DFT results

r²SCAN run on Mg5Rh4Pt (space group P4/mmm) finished: resistivity times mean free path along worst axis = 18.0 ×10⁻¹⁶ Ω m²
r²SCAN run on BaPdAuGaSn (space group P4/nmm) finished: resistivity times mean free path along worst axis = 51.3 ×10⁻¹⁶ Ω m²
r2SCAN+rVV10 run on AcPdSb (space group P6₃/mmc) finished: resistivity times mean free path along worst axis = 325 ×10⁻¹⁶ Ω m²
r²SCAN run on CaNi4SbP2 (space group P4/mmm) finished: resistivity times mean free path along worst axis = 11.8 ×10⁻¹⁶ Ω m²